DFT results

Calculations on the NV⁻ center in diamond with three Si atoms at side sites under (+2, +2, 0)% strain and with isotopic abundances of 0.5% ¹³C and 10% ²⁹Si with PBE (216 sites) and PyCCE yield a ¹³C Fermi contact term at C1 of 127 MHz, a nuclear memory count per defect centre of 0.430, a spin dephasing time T2* of 3.78 µs and a T2 of 2.01 ms.